At the DFT (LDA) level, a Pb dopant on an Al site in KAg2AlF6 (space group R-3, rhombohedral) (1 in 4) (remark: doubtful: it includes the strain energy of another functional's geometry) shows a substitution energy E_sub of 6.96 eV.

According to optB88-vdW, a vanadium dopant on a Ta site in TaNb3Mo (space group P-1, triclinic) (1 in 6) (remark: doubtful: it includes the strain energy of another functional's geometry) has a substitution energy E_sub of 0.25 eV.

According to DFT-r2SCAN, a Co dopant on a Ti site in rock-salt titanium monocarbide (space group Fm-3m, cubic) (1 in 16) has a substitution energy E_sub of 4.55 eV.

At the DFT-r2SCAN level, Zn substituting for Pt in Hf2V3Pt (space group R-3m) (1 in 4) shows a substitution energy E_sub of 2.52 eV.

At the DFT-r2SCAN level, a Te dopant on a Sb site in Cs2K2ZnSb2 (space group R-3m, rhombohedral) (1 in 8) shows a substitution energy E_sub of -0.07 eV.

At the MACE-MPA-0 (machine-learned potential) level, a Mn dopant on a W site (site 1 of 2) in Ta3W2Mo2P7 (space group P3m1, trigonal) (1 in 6) shows a substitution energy E_sub of -0.20 eV.

At the DFT (LDA) level, In substituting for Ag in TiAg2 (space group P6/mmm) (1 in 18) (remark: doubtful: it includes the strain energy of another functional's geometry) shows a substitution energy E_sub of -0.68 eV.

At the MACE-MPA-0 (machine-learned potential) level, a vanadium dopant on a Ta site (site 2 of 2) in Ta2WMoSe8 (space group P3m1, trigonal) (1 in 6) (remark: doubtful: it includes the strain energy of another functional's geometry) shows a substitution energy E_sub of 0.33 eV.

According to DFT-PBEsol, a Pb dopant on an In site (site 1 of 2) in Mg12AuIn3 (space group P4/mmm, tetragonal) (1 in 6) has a substitution energy E_sub of 0.06 eV.

According to DFT-r2SCAN, a Pd dopant on a Ru site in Ta3Ru (space group Pm-3n, cubic) (1 in 8) has a substitution energy E_sub of 0.35 eV.

At the DFT-r2SCAN level, a Li dopant on a Mg site (site 2 of 3) in Mg5RhCu4 (space group P4/mmm, tetragonal) (1 in 20) shows a substitution energy E_sub of 0.31 eV.

According to MACE-MPA-0 (machine-learned potential), a Cu dopant on a Co site in Co2ZnGe (space group P4/mmm, tetragonal) (1 in 16) has a substitution energy E_sub of 0.51 eV.

At the HSE06+D3(BJ) level, a P dopant on a Se site (site 3 of 5) in InGa7Te3Se5 (space group P3m1, trigonal) (1 in 15) (remark: doubtful: it includes the strain energy of another functional's geometry) shows a substitution energy E_sub of 1.64 eV.

According to r²SCAN+SOC, an As dopant on a S site (site 3 of 3) in TaMo3S6Se2 (space group P-6m2, hexagonal) (1 in 18) (remark: doubtful: it includes the strain energy of another functional's geometry) has a substitution energy E_sub of 1.84 eV.

According to rVV10, As substituting for O (site 3 of 4) in SrBi2O4 (space group C2/m) (1 in 16) has a substitution energy E_sub of 4.82 eV.

According to TM, a Pb dopant on an Al site (next to 3 As and 1 P) in Ga5Al3P6As2 (space group Cm, monoclinic) (1 in 6) (remark: doubtful: it includes the strain energy of another functional's geometry) has a substitution energy E_sub of 2.35 eV.